[PBE] SnSiO4 (P2, #3), (001) plane strained biaxially by +1%: elastic strain energy = 0.224 meV atom⁻¹, mean biaxial stress (tension positive) = 0.492 GPa
[PET-OMAD-S (machine-learned potential)] Pt4GeSi3 (Pm), +1% uniaxial strain along [100]: elastic strain energy = 0.523 meV atom⁻¹, uniaxial normal stress (compression negative) = 1.142 GPa
[PET-OMat-S (machine-learned potential)] WMo6C7 (Cm, #8), (100) plane strained biaxially by +1%: elastic strain energy = 4.235 meV atom⁻¹, mean biaxial stress (tension positive) = 6.496 GPa
[PET-OMAD-S+D3(BJ) (machine-learned potential)] BiF3 (Pnma, #62), (001) plane strained biaxially by +1%: elastic strain energy = 1.215 meV atom⁻¹, mean biaxial stress (tension positive) = 1.491 GPa